DFT (LDA) predicts that InBGaAl$_2$P$_5$ in R3m, #160 (remark: doubtful: it includes the strain energy of another functional's geometry) has an E$_{mix}$ (ref. In$_2$GaAl$_2$P$_5$ and B$_2$GaAl$_2$P$_5$, both R3m) of 62.88 meV atom⁻¹.